First-principles data

Crystal	Symmetry	System	Method	Remark	Surface energy [J/m²]
In2Te	P-3m1, no. 164	(02-21)-oriented surface	r2SCAN+rVV10	-	0.40
ordered Zr3Ge0.5Si0.5	P-4, no. 81	(001)-oriented surface	r²SCAN	-	1.84
Pt6RhGe	Fm-3m, no. 225	(311)-oriented surface	r²SCAN	-	1.76
Ga2PdIr	Fm-3m, no. 225	(221)-oriented surface	r²SCAN	-	0.93
Zn2Hf2N	P-3m1, no. 164	(0001)-oriented surface	r²SCAN	-	1.38
CoGa4	R-3m	(11-26) surface, no spin	r²SCAN	-	1.10
In2SbSe2	C2/m, no. 12	(201)-oriented surface	r2SCAN+rVV10	-	0.54
Y2Ru3Ir	R-3m	(02-21) surface	r²SCAN	-	2.04
ZrTe	I41md, no. 109	(001)-oriented surface	r2SCAN+rVV10	-	1.45
delta′-NbN	P63/mmc	(20-21) surface	r²SCAN	-	2.47
BiGa3Ni3	P-3m1, no. 164	(0001)-oriented surface, ISPIN = 1	r²SCAN	-	0.11
Ta2HfON4	Cmcm, no. 63	(001)-oriented surface	r²SCAN	may be polar	2.03
ThCeO4	P-3m1, no. 164	(01-13)-oriented surface	r2SCAN+rVV10	-	1.31
Zn2AuAg	Fm-3m, no. 225	(331)-oriented surface	r²SCAN	-	1.01
A15 Nb3Sb	-	(221)-oriented surface	r²SCAN	-	2.15
Tc2TiSi	Fm-3m, no. 225	(210)-oriented surface	r²SCAN	-	2.41
BiSr2BaI2Br	P4/mmm, no. 123	(100)-oriented surface	r²SCAN	-	0.28
SnCuLiS3	Cc, no. 9	(010)-oriented surface	r²SCAN	-	0.44
cubic FeGe	-	(110)-oriented surface	r²SCAN	-	1.12
Pd2Ni14B	I4/mmm, no. 139	(001)-oriented surface	r²SCAN	-	2.18
NiLiGe	P63/mmc, no. 194	(0001)-oriented surface, ISPIN = 1	r²SCAN	-	0.74
Mg13TeS12	C2/m, no. 12	(311)-oriented surface	r²SCAN	-	0.45
Al2Fe6C	Fm-3m, no. 225	(100)-oriented surface	r²SCAN	-	2.06
KGd2H2S2	R-3m	(01-12) surface	r²SCAN	-	0.65
Be2CuIr	Fm-3m, no. 225	(110)-oriented surface	r²SCAN	-	2.05
Hf4ZnN2	Cmcm	(130) surface	r²SCAN	-	1.87
TaGe	P213, no. 198	(110)-oriented surface	r²SCAN	-	1.84
Ru2SrO4	P21/m, no. 11	(001)-oriented surface	r²SCAN	-	0.95
Zn3LaN3	P63/mmc, no. 194	(20-21)-oriented surface	r²SCAN	may be polar	1.08
olivine-type SnCa2S4	-	(112)-oriented surface	r²SCAN	-	0.55
Ti7YN8	Fm-3m, no. 225	(100)-oriented surface	r²SCAN	-	1.26
graţianite (MnBi2S4)	-	(001)-oriented surface	r2SCAN+rVV10	-	0.33